According to r2SCAN, LaGaWO6 [P63/m] has a formation enthalpy of -2.55 eV per atom.
According to r²SCAN+rVV10, Sn2GeO6 [P212121] has a formation enthalpy of -1.92 eV per atom.
At the r2SCAN level, Co8AlSi4 [R-3m] shows a formation enthalpy of -0.35 eV per atom.
According to r2SCAN, CuCd2AlSe4 [I-42m] has a formation enthalpy of -0.74 eV per atom.